Computed values

Al2O3 (amorphous, 7.2 surface OH per nm²), surface Al atom (bonded to 4 O, and to O of the adsorbate; 1.8 Å below the adsorbate-free surface's top heavy atom) beside intact adsorbed BuPO3H2, areal coverage of 0.45 per square nanometer | HSE06 ΔSCF on r2SCAN+rVV10 geometries (remark: its lab check passed, but had no case like this; one small patch, and a learned potential made the glass; the surface is metastable, as it has a lower form; its calibration, in a metal, may not carry over) | Al 2p3/2 BE (vs. E_vac of the adsorbate-free surface, one-point calibration to experiment) 79.81 eV